optB88-vdW predicts that F5 Nb1 (I4/m, #87) (remark: doubtful) has an electron effective mass m* of 2.82 mₑ.

PBE+D3(BJ) gives wurtzite GaN ((0001) biaxial strain, ε = +1.5%) a harmonic mean of the directional hole effective masses of 0.350 mₑ, an energy relative to the unstrained structure of 6.308 meV atom⁻¹ and a mean biaxial stress (tension positive) of 5.444 GPa. In experiments on unstrained GaN (hexagonal, P63mc), the hole mass is 0.8 m_e (300 K).

rev-vdW-DF2 predicts that half-Heusler TiNiSn has a wavenumber of the lowest-lying optical phonon at the Brillouin zone centre (negative if imaginary) of 215.9 1/cm.

PBE predicts that Co1 Ni1 Pt1 Ru1 (Pmmm, #47) (remark: not the ground state) has a DOS near EF (about ±0.2 eV) of 1.543 states/eV per atom, an electron spin polarization in an energy window around EF of -7.56 % and a largest single-site spin moment (m_max) of 1.405 μB.

PBEsol gives Ac4 Cu1 Ge2 Hg1 (R-3m, #166) an enthalpy of formation of -0.5 eV per atom.

PBEsol gives Ag1 Au3 O2 (R-3m, #166) ((0001) biaxial strain, ε = +0.75%) a lattice parameter a of 6.041 Å, a unit-cell parameter c of 9.859 Å, a crystal density of 11.68 g/cm^3, an average distance from each atom to its closest neighbor of 2.062 Å, a shortest Ag–X distance (X in the first shell) of 2.263 Å and a distance from Ag to its farthest first-shell neighbor of 2.263 Å.

PBE gives CaCo2CO (Fmmm) a DOS near EF (about ±0.2 eV) of 0.479 states/eV per atom.

LDA predicts that C2 Si3 (C2/m, #12) (remark: doubtful: it includes the strain energy of another functional's geometry) has an enthalpy of formation of 0.3 eV per atom.